Relaxed structures from a DFT study of Ga on Mo's site in free-standing monolayer 2H-MoSe2

They can include metastable forms and reference structures, such as a clean host or a free molecule. Learned potentials proposed many of the starting structures, and made any amorphous part.

A slab (GaMo35Se72, charge +1), relaxed in r2SCAN+rVV10:
108
Lattice="19.822 0 0 -9.911 17.1663 0 0 0 19" pbc="T T F"
Se -0.038 2.193 7.619
Se -8.027 16.035 7.617
Se 3.384 1.953 7.747
Se 1.684 4.856 7.818
Se -4.862 16.197 7.818
Se 6.661 1.917 7.861
Se 9.938 1.912 7.914
Se 4.991 4.81 7.861
Se 8.285 4.783 7.903
Se 11.571 4.768 7.933
Se 14.855 4.751 7.93
Se -1.688 4.858 7.853
Se -3.317 7.643 7.916
Se 6.624 7.65 7.914
Se 9.915 7.636 7.933
Se 13.21 7.626 7.927
Se 0.002 7.669 7.887
Se 3.32 7.665 7.889
Se -4.951 10.472 7.916
Se -1.645 10.494 7.907
Se 1.659 10.505 7.918
Se 4.959 10.498 7.939
Se 8.261 10.502 7.95
Se 11.542 10.489 7.93
Se -6.546 13.274 7.851
Se -3.268 13.334 7.887
Se 0.016 13.35 7.918
Se -1.612 16.209 7.889
Se 1.661 16.211 7.94
Se 16.519 1.84 7.983
Se 13.226 1.903 7.95
Se 6.576 13.348 7.983
Se 3.303 13.351 7.958
Se 9.853 13.387 7.983
Se 4.938 16.188 7.985
Se 8.218 16.187 8.101
Ga 0.359 0.203 8.911
Mo 3.375 0.047 9.39
Mo 1.727 2.898 9.391
Mo 6.633 0.003 9.52
Mo 4.978 2.874 9.483
Mo -1.655 2.977 9.504
Mo 0.002 5.741 9.514
Mo 3.319 5.742 9.52
Mo -8.158 14.243 9.503
Mo -4.938 14.297 9.514
Mo 9.91 0.006 9.577
Mo 13.196 0 9.621
Mo 8.274 2.87 9.553
Mo 11.568 2.861 9.594
Mo 14.871 2.862 9.612
Mo 6.622 5.73 9.553
Mo 9.916 5.725 9.583
Mo 13.22 5.725 9.592
Mo 16.51 5.73 9.569
Mo -1.649 8.591 9.565
Mo 1.659 8.587 9.559
Mo 4.96 8.578 9.576
Mo 8.261 8.588 9.594
Mo 11.568 8.586 9.591
Mo 14.861 8.58 9.582
Mo -3.296 11.442 9.565
Mo -0.002 11.443 9.577
Mo 3.296 11.435 9.6
Mo 6.598 11.427 9.621
Mo 9.913 11.447 9.612
Mo 13.218 11.434 9.569
Mo -1.644 14.309 9.559
Mo 1.64 14.303 9.6
Mo 8.15 14.236 9.725
Mo 4.925 14.287 9.652
Mo 6.496 17.109 9.725
Se -0.021 1.822 10.932
Se -8.344 16.236 10.932
Se 3.296 1.902 11.092
Se 1.666 4.726 11.134
Se -4.986 16.246 11.134
Se 6.595 1.914 11.177
Se 9.897 1.914 11.236
Se -1.629 4.808 11.205
Se 4.955 4.754 11.177
Se 8.254 4.766 11.224
Se 11.561 4.773 11.248
Se -3.297 7.635 11.231
Se 0.011 7.62 11.205
Se 3.301 7.608 11.215
Se 6.606 7.614 11.235
Se 9.915 7.626 11.248
Se -4.947 10.493 11.231
Se -1.654 10.489 11.232
Se 1.637 10.472 11.24
Se -0.023 13.348 11.24
Se -6.561 13.352 11.206
Se -3.306 13.365 11.205
Se -1.671 16.221 11.216
Se 13.21 1.921 11.269
Se 16.573 1.932 11.259
Se 14.875 4.78 11.253
Se 13.219 7.632 11.251
Se 4.936 10.455 11.259
Se 8.269 10.479 11.269
Se 11.577 10.493 11.252
Se 3.254 13.323 11.279
Se 6.519 13.261 11.343
Se 9.96 13.387 11.257
Se 1.612 16.213 11.26
Se 4.835 16.182 11.342
Se 8.049 16.09 11.383

A slab (GaMo35Se72, charge +1, net moment 4 μB), relaxed in r2SCAN+rVV10:
108
Lattice="19.822 0 0 -9.911 17.1663 0 0 0 19" pbc="T T F"
Se -8.065 16.129 7.726
Se 8.059 16.128 7.724
Se -6.543 13.289 7.811
Se 6.537 13.288 7.811
Se 9.908 13.335 7.819
Se -4.869 16.193 7.82
Se 4.864 16.193 7.82
Se 3.3 1.937 7.888
Se 6.618 1.918 7.871
Se 9.909 1.913 7.872
Se 13.199 1.918 7.872
Se 16.518 1.937 7.888
Se -1.648 4.799 7.887
Se 1.643 4.799 7.887
Se 4.955 4.782 7.889
Se 8.258 4.775 7.88
Se 11.559 4.775 7.88
Se 14.862 4.782 7.889
Se -3.304 7.625 7.894
Se -0.003 7.628 7.91
Se 3.299 7.625 7.894
Se 6.603 7.626 7.876
Se 9.909 7.626 7.872
Se 13.214 7.626 7.876
Se -4.941 10.467 7.87
Se -1.648 10.477 7.882
Se 1.642 10.477 7.881
Se 4.935 10.466 7.87
Se 8.248 10.472 7.853
Se 11.569 10.472 7.854
Se -3.278 13.33 7.865
Se -0.003 13.338 7.871
Se 3.272 13.33 7.865
Se -1.633 16.208 7.867
Se 1.628 16.208 7.867
Se -0.002 1.872 8.092
Ga 9.907 16.815 9.208
Mo -8.179 14.23 9.448
Mo 8.173 14.229 9.448
Mo 9.908 0.004 9.531
Mo 4.974 2.871 9.538
Mo 8.264 2.863 9.534
Mo 11.553 2.863 9.534
Mo 14.844 2.871 9.538
Mo 6.609 5.73 9.542
Mo 9.909 5.727 9.536
Mo 13.208 5.729 9.542
Mo 4.957 8.578 9.542
Mo 8.255 8.583 9.528
Mo 11.562 8.583 9.528
Mo 14.86 8.578 9.542
Mo -6.597 11.432 9.514
Mo -3.3 11.432 9.533
Mo -0.003 11.439 9.541
Mo 3.294 11.432 9.533
Mo 6.592 11.431 9.514
Mo 9.908 11.437 9.495
Mo -4.94 14.295 9.503
Mo -1.644 14.3 9.529
Mo 1.638 14.3 9.529
Mo 4.934 14.294 9.502
Mo -6.48 17.152 9.479
Mo -3.282 17.162 9.522
Mo 3.276 17.161 9.522
Mo 6.474 17.152 9.478
Mo -1.714 2.976 9.595
Mo 1.71 2.976 9.595
Mo -3.304 5.728 9.56
Mo -0.003 5.722 9.578
Mo 3.299 5.729 9.56
Mo -1.659 8.586 9.555
Mo 1.654 8.586 9.555
Se -8.235 16.247 11.033
Se 8.229 16.246 11.033
Se 9.908 13.385 11.102
Se 3.333 1.881 11.184
Se 6.621 1.905 11.191
Se 9.909 1.908 11.195
Se 13.196 1.905 11.191
Se 16.485 1.881 11.184
Se 4.97 4.771 11.205
Se 8.263 4.771 11.196
Se 11.554 4.771 11.196
Se 14.847 4.771 11.205
Se -3.318 7.642 11.212
Se -0.003 7.65 11.217
Se 3.313 7.642 11.212
Se 6.615 7.636 11.2
Se 9.908 7.636 11.19
Se 13.201 7.636 11.2
Se -4.96 10.49 11.191
Se -1.656 10.497 11.206
Se 1.65 10.496 11.206
Se 4.955 10.49 11.191
Se 8.263 10.501 11.171
Se 11.553 10.501 11.171
Se -6.594 13.342 11.168
Se -3.302 13.347 11.179
Se -0.003 13.35 11.195
Se 3.296 13.347 11.178
Se 6.588 13.341 11.168
Se -4.915 16.193 11.182
Se -1.644 16.209 11.189
Se 1.639 16.209 11.189
Se 4.91 16.192 11.181
Se -0.001 2.092 11.253
Se -1.669 4.83 11.276
Se 1.665 4.831 11.276

A slab (GaMo35Se72, charge +1, net moment 2 μB), relaxed in HSE06:
108
Lattice="19.6876 0 0 -9.8438 17.05 0 0 0 19" pbc="T T F"
Se -7.925 15.942 7.632
Se 3.305 1.962 7.927
Se 0.01 2.114 7.943
Se -6.489 13.168 7.889
Se 9.797 13.206 7.926
Se 8.016 15.983 7.94
Se -4.805 16.085 7.889
Se 6.603 1.908 7.977
Se 9.87 1.897 8.019
Se 13.149 1.897 8.049
Se 8.223 4.739 8.01
Se 11.502 4.726 8.033
Se 14.775 4.714 8.049
Se -1.653 4.798 8.024
Se 1.656 4.844 7.975
Se 4.942 4.77 7.989
Se -3.284 7.584 8.028
Se -0.003 7.608 8.022
Se 3.286 7.607 8.006
Se 6.567 7.575 8.004
Se 9.851 7.558 8.009
Se 13.136 7.553 8.019
Se -4.904 10.389 7.994
Se -1.635 10.417 8.011
Se 1.632 10.424 8.015
Se 4.899 10.4 8.006
Se 8.184 10.384 7.988
Se 11.493 10.377 7.976
Se -3.246 13.241 7.977
Se 3.253 13.248 8.022
Se 6.477 13.193 7.974
Se 0.004 13.257 8.01
Se -1.606 16.102 7.994
Se 1.633 16.102 8.028
Se 4.861 16.082 8.023
Se 16.459 1.864 8.116
Ga -9.687 16.957 8.884
Mo -8.147 14.122 9.473
Mo -6.46 17.043 9.473
Mo 6.576 -0.001 9.619
Mo 4.947 2.854 9.611
Mo 1.704 2.976 9.619
Mo 9.845 11.338 9.61
Mo -6.555 11.355 9.618
Mo -3.283 11.364 9.648
Mo 8.119 14.086 9.617
Mo -4.921 14.208 9.578
Mo -1.639 14.21 9.648
Mo 9.841 0.004 9.67
Mo 8.218 2.841 9.655
Mo 11.495 2.836 9.688
Mo 14.78 2.833 9.719
Mo -1.615 2.976 9.731
Mo -3.286 5.704 9.692
Mo 0.005 5.721 9.675
Mo 3.297 5.718 9.652
Mo 6.575 5.687 9.655
Mo 9.854 5.677 9.671
Mo 13.135 5.676 9.688
Mo -1.645 8.541 9.677
Mo 1.645 8.54 9.671
Mo 4.927 8.522 9.663
Mo 8.206 8.512 9.655
Mo 11.492 8.512 9.655
Mo 14.761 8.525 9.67
Mo 6.541 11.335 9.651
Mo -0.006 11.37 9.669
Mo 3.27 11.355 9.67
Mo 1.624 14.203 9.676
Mo 4.892 14.185 9.674
Mo 3.26 17.043 9.692
Mo 6.459 16.961 9.729
Se -8.414 16.225 10.879
Se 3.285 1.86 11.205
Se 0.032 2.026 11.246
Se -6.583 13.292 11.227
Se 9.875 13.274 11.204
Se 8.106 16.011 11.242
Se -4.959 16.104 11.228
Se 6.558 1.89 11.281
Se 9.838 1.895 11.326
Se 4.933 4.727 11.291
Se 8.206 4.731 11.313
Se 11.485 4.735 11.335
Se 1.675 4.79 11.324
Se -3.29 7.607 11.335
Se 0.006 7.61 11.328
Se 3.293 7.59 11.319
Se 6.572 7.572 11.313
Se 9.849 7.577 11.313
Se 13.122 7.583 11.326
Se -4.934 10.437 11.301
Se -1.654 10.438 11.321
Se 1.632 10.424 11.326
Se 4.917 10.403 11.319
Se 8.217 10.414 11.291
Se 11.486 10.425 11.281
Se 3.256 13.24 11.327
Se 6.533 13.205 11.322
Se -3.31 13.277 11.273
Se -0.022 13.263 11.321
Se -1.662 16.104 11.301
Se 1.611 16.096 11.335
Se 13.124 1.888 11.352
Se 16.454 1.866 11.354
Se 14.771 4.74 11.353
Se -1.641 4.835 11.368
Se 4.836 16.053 11.367

A slab (GaMo35Se72, charge +1, net moment 2 μB), relaxed in HSE06:
108
Lattice="19.6876 0 0 -9.8438 17.05 0 0 0 19" pbc="T T F"
Se 6.576 1.898 7.845
Se 9.849 1.897 7.843
Se 13.131 1.896 7.847
Se 4.933 4.748 7.845
Se 8.21 4.737 7.846
Se 14.768 4.729 7.847
Se -1.646 4.809 7.816
Se 1.661 4.807 7.822
Se -3.287 7.588 7.85
Se 0.001 7.603 7.849
Se 3.288 7.596 7.842
Se 6.567 7.575 7.844
Se 9.847 7.571 7.846
Se 13.125 7.572 7.843
Se -4.918 10.411 7.844
Se -1.642 10.425 7.843
Se 1.634 10.423 7.844
Se 4.909 10.404 7.842
Se 8.198 10.404 7.845
Se 11.488 10.406 7.845
Se -6.533 13.23 7.823
Se 3.26 13.248 7.848
Se 6.511 13.208 7.823
Se -3.275 13.257 7.849
Se -0.006 13.26 7.843
Se -8.147 16.07 7.849
Se -4.88 16.092 7.823
Se -1.632 16.103 7.844
Se 1.629 16.102 7.85
Se 4.856 16.071 7.816
Se 3.291 1.906 7.855
Se 16.446 1.872 7.877
Se 0.008 2.027 7.859
Se 11.489 4.733 7.851
Se 9.839 13.248 7.855
Se 8.089 16.027 7.855
Mo 9.842 0.008 9.499
Ga 19.668 0.008 9.467
Mo 8.214 2.842 9.498
Mo 11.489 2.834 9.5
Mo 14.766 2.841 9.501
Mo 4.941 2.854 9.496
Mo -1.645 2.992 9.502
Mo 1.697 2.968 9.496
Mo -3.279 5.689 9.5
Mo -0.001 5.708 9.499
Mo 3.291 5.714 9.498
Mo 6.57 5.687 9.498
Mo 9.848 5.681 9.499
Mo 13.135 5.683 9.5
Mo -1.643 8.539 9.499
Mo 1.646 8.537 9.499
Mo 4.925 8.523 9.498
Mo 8.203 8.517 9.498
Mo 11.49 8.515 9.498
Mo 14.758 8.523 9.499
Mo 6.541 11.342 9.498
Mo 9.842 11.344 9.496
Mo -6.553 11.356 9.497
Mo -3.28 11.362 9.498
Mo -0.005 11.369 9.499
Mo 3.274 11.357 9.499
Mo -8.145 14.131 9.491
Mo 8.122 14.098 9.496
Mo -4.919 14.206 9.496
Mo -1.636 14.209 9.498
Mo 1.627 14.203 9.499
Mo 4.899 14.197 9.499
Mo -6.466 17.038 9.491
Mo -3.267 17.047 9.497
Mo 3.277 17.045 9.5
Mo 6.431 16.977 9.501
Se 3.29 1.902 11.134
Se 6.574 1.898 11.149
Se 16.446 1.872 11.127
Se 0.009 2.021 11.127
Se 4.932 4.747 11.149
Se 11.488 4.734 11.148
Se -3.287 7.589 11.149
Se 0.002 7.603 11.149
Se 9.846 7.572 11.15
Se 8.199 10.405 11.149
Se 11.487 10.408 11.149
Se 3.26 13.247 11.149
Se -3.277 13.258 11.145
Se 9.841 13.25 11.134
Se 8.097 16.031 11.129
Se -8.164 16.08 11.118
Se 1.628 16.102 11.149
Se 9.847 1.897 11.155
Se 13.13 1.895 11.154
Se 8.21 4.737 11.15
Se 14.768 4.731 11.153
Se -1.645 4.811 11.184
Se 1.661 4.804 11.172
Se 3.288 7.595 11.155
Se 6.567 7.575 11.152
Se 13.125 7.573 11.155
Se -4.919 10.413 11.151
Se -1.643 10.426 11.155
Se 1.634 10.423 11.153
Se 4.91 10.405 11.155
Se -6.537 13.234 11.166
Se 6.515 13.21 11.172
Se -0.007 13.26 11.155
Se -4.886 16.093 11.166
Se -1.634 16.103 11.152
Se 4.855 16.07 11.184

A slab (GaMo35Se72, charge +1), relaxed in HSE06:
108
Lattice="19.6876 0 0 -9.8438 17.05 0 0 0 19" pbc="T T F"
Se -0.029 2.188 7.637
Se -7.962 15.93 7.635
Se 3.369 1.945 7.767
Se 1.675 4.826 7.837
Se -4.826 16.087 7.837
Se 6.62 1.903 7.882
Se 9.87 1.897 7.933
Se 14.753 4.718 7.947
Se -1.676 4.824 7.865
Se 4.959 4.78 7.882
Se 8.229 4.75 7.922
Se -3.295 7.588 7.934
Se 0.001 7.614 7.907
Se 3.296 7.613 7.908
Se 6.578 7.598 7.933
Se 13.119 7.574 7.944
Se -4.919 10.401 7.934
Se -1.637 10.421 7.925
Se 1.643 10.431 7.936
Se 11.463 10.417 7.946
Se -6.503 13.185 7.864
Se -3.249 13.243 7.907
Se 0.012 13.257 7.936
Se -1.602 16.098 7.908
Se 16.409 1.827 7.999
Se 13.134 1.887 7.966
Se 11.492 4.735 7.951
Se 9.847 7.584 7.951
Se 4.92 10.423 7.956
Se 8.202 10.429 7.965
Se 6.52 13.247 7.991
Se 3.273 13.256 7.973
Se 9.787 13.296 7.998
Se 1.644 16.099 7.957
Se 4.89 16.072 7.992
Se 8.125 16.057 8.09
Ga 0.332 0.19 8.915
Mo 3.36 0.054 9.402
Mo 1.727 2.882 9.403
Mo 6.59 0 9.533
Mo 4.948 2.856 9.497
Mo -1.64 2.965 9.516
Mo -0.002 5.698 9.526
Mo 3.295 5.707 9.533
Mo -8.096 14.145 9.514
Mo -4.91 14.198 9.526
Mo 9.841 0.004 9.588
Mo 11.49 2.839 9.605
Mo 14.765 2.841 9.62
Mo 8.22 2.85 9.566
Mo 6.579 5.693 9.566
Mo 9.85 5.686 9.595
Mo 13.13 5.686 9.602
Mo 16.401 5.687 9.578
Mo -1.64 8.531 9.576
Mo 1.646 8.528 9.571
Mo 4.924 8.519 9.588
Mo 8.204 8.53 9.604
Mo 11.49 8.528 9.601
Mo 14.759 8.521 9.592
Mo 6.548 11.349 9.629
Mo -3.275 11.363 9.576
Mo -0.005 11.363 9.588
Mo 3.269 11.355 9.61
Mo 9.843 11.365 9.619
Mo 13.126 11.36 9.578
Mo -1.635 14.211 9.571
Mo 1.625 14.203 9.61
Mo 3.26 17.045 9.63
Mo 8.08 14.132 9.722
Mo 4.885 14.186 9.657
Mo 6.436 16.982 9.722
Se -0.014 1.812 10.937
Se -8.282 16.132 10.935
Se 3.28 1.893 11.098
Se 1.656 4.693 11.14
Se -4.952 16.136 11.14
Se 6.553 1.9 11.182
Se 9.831 1.9 11.241
Se 4.922 4.724 11.182
Se 8.2 4.734 11.23
Se -1.618 4.774 11.215
Se -3.277 7.58 11.233
Se 0.009 7.566 11.209
Se 3.277 7.557 11.222
Se 6.561 7.563 11.24
Se -4.917 10.422 11.233
Se -1.646 10.416 11.236
Se 1.623 10.4 11.244
Se -6.518 13.261 11.214
Se -3.287 13.274 11.209
Se -0.026 13.255 11.244
Se -1.66 16.109 11.222
Se 13.12 1.905 11.271
Se 16.462 1.914 11.252
Se 11.484 4.74 11.251
Se 14.775 4.744 11.255
Se 9.847 7.575 11.251
Se 13.128 7.579 11.255
Se 4.9 10.383 11.262
Se 8.21 10.409 11.27
Se 11.496 10.422 11.254
Se 3.228 13.23 11.281
Se 6.469 13.17 11.343
Se 9.89 13.299 11.251
Se 1.599 16.101 11.263
Se 4.798 16.066 11.343
Se 7.993 15.98 11.365

A slab (GaMo35Se72, charge +1, net moment 4 μB), relaxed in HSE06:
108
Lattice="19.6876 0 0 -9.8438 17.05 0 0 0 19" pbc="T T F"
Se -8.008 16.019 7.742
Se 8.004 16.019 7.741
Se -6.494 13.199 7.814
Se 6.492 13.199 7.814
Se 9.842 13.246 7.829
Se -4.834 16.084 7.822
Se 4.832 16.084 7.822
Se 3.285 1.924 7.889
Se 6.577 1.906 7.871
Se 9.843 1.901 7.871
Se 13.108 1.906 7.871
Se 16.4 1.924 7.889
Se 8.203 4.744 7.878
Se 11.482 4.744 7.878
Se -1.639 4.777 7.879
Se 1.636 4.777 7.878
Se 4.924 4.753 7.888
Se 14.761 4.753 7.888
Se -3.281 7.578 7.891
Se -0.001 7.58 7.907
Se 3.279 7.578 7.891
Se 6.56 7.577 7.875
Se 9.843 7.576 7.872
Se 13.126 7.577 7.875
Se -4.905 10.397 7.87
Se -1.635 10.409 7.88
Se 1.632 10.409 7.88
Se 4.903 10.397 7.87
Se 8.193 10.403 7.855
Se 11.493 10.403 7.855
Se -3.254 13.242 7.866
Se -0.001 13.249 7.871
Se 3.252 13.242 7.866
Se -1.62 16.099 7.866
Se 1.618 16.099 7.866
Se -0.002 1.875 8.091
Ga 9.842 16.711 9.245
Mo 9.843 0.005 9.523
Mo 8.21 2.845 9.526
Mo 11.475 2.845 9.526
Mo 4.946 2.855 9.53
Mo 14.739 2.855 9.53
Mo 6.566 5.693 9.534
Mo 9.843 5.689 9.528
Mo 13.12 5.693 9.534
Mo -1.647 8.53 9.546
Mo 1.644 8.53 9.546
Mo 4.924 8.522 9.534
Mo 8.2 8.526 9.521
Mo 11.485 8.526 9.521
Mo 14.761 8.522 9.534
Mo -6.548 11.354 9.509
Mo -3.274 11.356 9.526
Mo -0.001 11.363 9.533
Mo 3.272 11.356 9.526
Mo 6.545 11.354 9.509
Mo 9.843 11.357 9.491
Mo -8.115 14.127 9.45
Mo 8.112 14.128 9.45
Mo -4.903 14.199 9.499
Mo -1.63 14.205 9.522
Mo 1.628 14.205 9.522
Mo 4.901 14.199 9.499
Mo -6.427 17.034 9.477
Mo -3.256 17.045 9.515
Mo 3.254 17.045 9.515
Mo 6.424 17.034 9.477
Mo -1.708 2.969 9.579
Mo 1.705 2.969 9.579
Mo -3.281 5.695 9.551
Mo -0.001 5.685 9.565
Mo 3.278 5.695 9.55
Se -8.159 16.121 11.041
Se 8.156 16.122 11.042
Se 9.842 13.288 11.093
Se 3.316 1.873 11.166
Se 6.58 1.893 11.176
Se 9.843 1.897 11.18
Se 13.105 1.893 11.176
Se 16.37 1.873 11.166
Se -0.001 2.068 11.211
Se 4.938 4.743 11.189
Se 8.208 4.74 11.18
Se 11.477 4.74 11.18
Se 14.747 4.743 11.189
Se -3.294 7.593 11.197
Se -0.001 7.598 11.199
Se 3.291 7.593 11.197
Se 6.571 7.585 11.185
Se 9.843 7.585 11.175
Se 13.114 7.585 11.185
Se -4.922 10.418 11.177
Se -1.642 10.426 11.191
Se 1.64 10.426 11.191
Se 4.92 10.418 11.177
Se 8.207 10.428 11.159
Se 11.478 10.428 11.159
Se -6.54 13.246 11.161
Se 6.538 13.246 11.161
Se -3.275 13.257 11.166
Se -0.001 13.26 11.181
Se 3.273 13.257 11.165
Se -4.875 16.083 11.172
Se -1.63 16.1 11.175
Se 1.627 16.1 11.175
Se 4.872 16.083 11.172
Se -1.658 4.802 11.259
Se 1.655 4.802 11.258

A slab (GaMo35Se72, charge +1), relaxed in HSE06:
108
Lattice="19.6876 0 0 -9.8438 17.05 0 0 0 19" pbc="T T F"
Se -7.923 15.941 7.628
Se 3.305 1.964 7.926
Se 0.01 2.12 7.94
Se -6.488 13.167 7.89
Se 9.796 13.206 7.927
Se 8.011 15.982 7.941
Se -4.803 16.085 7.89
Se 6.604 1.908 7.978
Se 9.87 1.897 8.022
Se 8.224 4.739 8.012
Se 11.502 4.726 8.036
Se -1.654 4.8 8.026
Se 1.657 4.845 7.976
Se 4.943 4.77 7.991
Se -3.284 7.584 8.031
Se -0.003 7.609 8.025
Se 3.286 7.607 8.008
Se 6.567 7.575 8.007
Se 9.852 7.558 8.012
Se 13.136 7.553 8.022
Se -4.904 10.389 7.996
Se -1.634 10.417 8.013
Se 1.633 10.424 8.018
Se 4.899 10.401 8.009
Se 8.184 10.384 7.991
Se 11.493 10.378 7.979
Se -3.246 13.241 7.979
Se 3.253 13.249 8.026
Se 6.476 13.193 7.977
Se 0.005 13.257 8.014
Se -1.605 16.102 7.996
Se 1.634 16.102 8.032
Se 4.86 16.082 8.027
Se 13.149 1.897 8.053
Se 16.46 1.863 8.119
Se 14.775 4.714 8.053
Ga -9.689 16.961 8.871
Mo -8.146 14.123 9.472
Mo -6.46 17.044 9.472
Mo 6.577 -0.001 9.621
Mo 4.947 2.853 9.612
Mo 1.706 2.975 9.617
Mo 9.846 11.339 9.613
Mo -6.555 11.355 9.621
Mo 8.119 14.085 9.619
Mo -4.921 14.208 9.579
Mo 9.841 0.004 9.674
Mo 8.218 2.841 9.658
Mo 11.495 2.836 9.692
Mo 14.78 2.833 9.723
Mo -1.614 2.977 9.732
Mo -3.286 5.705 9.695
Mo 0.005 5.721 9.676
Mo 3.297 5.717 9.654
Mo 6.575 5.687 9.657
Mo 9.854 5.678 9.674
Mo 13.136 5.677 9.692
Mo -1.644 8.541 9.68
Mo 1.645 8.54 9.673
Mo 4.927 8.522 9.666
Mo 8.206 8.513 9.658
Mo 11.492 8.512 9.658
Mo 14.761 8.526 9.673
Mo 6.541 11.336 9.655
Mo -3.282 11.364 9.651
Mo -0.006 11.37 9.672
Mo 3.271 11.355 9.674
Mo -1.639 14.21 9.651
Mo 1.624 14.203 9.681
Mo 4.892 14.185 9.678
Mo 3.26 17.043 9.696
Mo 6.458 16.959 9.733
Se -8.421 16.228 10.87
Se 3.285 1.861 11.205
Se 0.031 2.025 11.246
Se -6.583 13.293 11.229
Se 9.875 13.275 11.206
Se 8.103 16.01 11.248
Se -4.96 16.105 11.229
Se 6.558 1.89 11.283
Se 9.837 1.895 11.329
Se 4.933 4.726 11.293
Se 8.206 4.731 11.316
Se 11.485 4.736 11.338
Se 1.674 4.789 11.324
Se -3.29 7.607 11.338
Se 0.006 7.609 11.33
Se 3.293 7.589 11.321
Se 6.573 7.572 11.316
Se 9.849 7.577 11.316
Se 13.122 7.583 11.329
Se -4.934 10.437 11.304
Se -1.654 10.438 11.324
Se 1.632 10.424 11.329
Se 4.918 10.403 11.322
Se 8.218 10.414 11.293
Se 11.486 10.426 11.283
Se 3.256 13.239 11.331
Se 6.534 13.205 11.326
Se -3.311 13.278 11.275
Se -0.023 13.263 11.324
Se -1.662 16.104 11.304
Se 1.61 16.096 11.338
Se 13.124 1.888 11.356
Se 16.455 1.867 11.356
Se 14.771 4.74 11.356
Se -1.64 4.835 11.371
Se 4.836 16.053 11.372

A slab (GaMo35Se72, net moment 3 μB), relaxed in HSE06:
108
Lattice="19.6876 0 0 -9.8438 17.05 0 0 0 19" pbc="T T F"
Se 6.569 1.895 7.85
Se 9.844 1.896 7.848
Se 13.119 1.895 7.849
Se 14.762 4.742 7.85
Se -1.651 4.795 7.826
Se 1.652 4.795 7.826
Se -3.285 7.592 7.847
Se 3.285 7.591 7.847
Se 6.564 7.577 7.848
Se 13.124 7.577 7.848
Se -4.912 10.41 7.847
Se -1.637 10.422 7.846
Se 1.637 10.422 7.846
Se 4.912 10.409 7.847
Se 8.2 10.413 7.85
Se 11.487 10.414 7.85
Se -6.517 13.222 7.826
Se 6.517 13.222 7.826
Se 0 13.257 7.846
Se -4.865 16.083 7.826
Se -1.627 16.099 7.847
Se 1.627 16.099 7.846
Se 4.865 16.083 7.825
Se 3.277 1.892 7.869
Se 16.412 1.892 7.869
Se 0.001 1.993 7.867
Se 4.926 4.742 7.85
Se 8.204 4.737 7.851
Se 11.483 4.737 7.851
Se 0 7.597 7.851
Se 9.844 7.576 7.851
Se -3.265 13.252 7.851
Se 3.265 13.252 7.851
Se 9.844 13.266 7.868
Se -8.117 16.053 7.866
Se 8.118 16.053 7.865
Ga 0 0.001 9.497
Mo 9.844 0.002 9.5
Mo 4.935 2.849 9.501
Mo 8.207 2.841 9.5
Mo 11.481 2.841 9.5
Mo 14.753 2.849 9.5
Mo -1.672 2.961 9.501
Mo 1.673 2.961 9.501
Mo -3.285 5.707 9.5
Mo 0 5.706 9.5
Mo 3.285 5.707 9.501
Mo 6.564 5.687 9.501
Mo 9.844 5.683 9.5
Mo 13.124 5.687 9.5
Mo -4.924 8.525 9.5
Mo -1.643 8.536 9.5
Mo 1.644 8.536 9.5
Mo 4.923 8.524 9.501
Mo 8.201 8.522 9.501
Mo 11.487 8.522 9.5
Mo -6.544 11.353 9.5
Mo -3.273 11.359 9.5
Mo 0 11.367 9.5
Mo 3.274 11.359 9.5
Mo 6.544 11.352 9.5
Mo 9.844 11.352 9.5
Mo -8.117 14.122 9.5
Mo 8.116 14.121 9.5
Mo -4.903 14.198 9.5
Mo -1.63 14.206 9.5
Mo 1.63 14.205 9.5
Mo 4.903 14.197 9.5
Mo -6.444 17.018 9.5
Mo -3.26 17.042 9.5
Mo 3.259 17.042 9.5
Mo 6.444 17.018 9.499
Se 3.277 1.892 11.132
Se 16.411 1.892 11.131
Se 0 1.994 11.134
Se 11.483 4.737 11.15
Se 0 7.597 11.149
Se 9.844 7.576 11.15
Se -3.265 13.252 11.149
Se 3.265 13.252 11.149
Se 9.843 13.266 11.132
Se -8.12 16.055 11.131
Se 8.119 16.054 11.131
Se 6.569 1.895 11.151
Se 9.844 1.896 11.153
Se 13.119 1.895 11.15
Se 4.926 4.742 11.151
Se 8.205 4.737 11.15
Se 14.762 4.742 11.15
Se -1.652 4.796 11.174
Se 1.652 4.795 11.175
Se -3.285 7.592 11.154
Se 3.285 7.592 11.154
Se 6.564 7.577 11.153
Se 13.124 7.577 11.153
Se -4.912 10.41 11.154
Se -1.637 10.422 11.155
Se 1.637 10.422 11.155
Se 4.912 10.409 11.154
Se 8.2 10.413 11.151
Se 11.487 10.414 11.151
Se -6.517 13.223 11.174
Se 6.517 13.222 11.174
Se 0 13.257 11.155
Se -4.866 16.083 11.175
Se -1.627 16.099 11.154
Se 1.627 16.1 11.153
Se 4.866 16.083 11.174
